First-principles data

Crystal  Symmetry  System  Theory  Remark  Result
BaSrTa$_{2}$O$_{6}$  P4/mmm  -0.8% uniaxial deformation along [100]  GGA-PBE  doubtful: the k-mesh, or the interpolation on it, may be too coarse  density of states at the Fermi level 0.252 states/eV per atom
thulium antimonide  F$\bar{4}$3m  -  MACE-MPA-0 (machine-learned potential)  -  ΔE relative to the B1 phase 524.7 meV per atom
Ta$_{2}$Co  I4/mcm  +1% equibiaxial strain in (001)  GGA-PBE  -  ε$_{⊥}$ (normal to the (001) plane) -0.783 %
KMgLaH$_{6}$  P3m1  in the KMgYH$_{6}$ lattice  GGA-PBEsol  -  theoretical energy gap 2.74 eV
In$_{2}$BN$_{2}$As  Imm2  -  GGA-PBE  doubtful: it includes the strain energy of another functional's geometry  formation energy from the elements -0.02 eV/atom
AuCoSn2  P3m1  -  r²SCAN  -  cell volume per atom 19.4 Å3/atom
SnTiSi2O8  Pmmm  on the lattice of SnGeSi2O8  WC  -  theoretical energy gap 1.41 eV
MgSnBi2  R3m  -  GGA-PBE  -  electronic DOS in a window of about ±0.2 eV centered on the Fermi energy 0.369 states/eV per atom; Fermi-surface average of v$_{F}$ 6.688 10⁵ m/s
CdZn$_{2}$SSe$_{2}$  P3m1  under 0.5 GPa  vdW-DF-cx  -  theoretical E$_{g}$^dir 1.111 eV
hcp vanadium  -  -  r²SCAN  -  electronic DOS in a window of about ±0.2 eV centered on the Fermi energy 1.711 states/eV per atom; Fermi-surface average of v$_{F}$ 3.242 10⁵ m/s
Mg$_{4}$HgTe$_{5}$  Imm2  -  GGA-PBE  doubtful  cell volume per atom 34.9 Å3/atom
HfZr$_{3}$S$_{2}$Se$_{6}$  Pm  -  SevenNet-0+D3(BJ) (machine-learned potential)  -  cell volume per atom 23.6 Å3/atom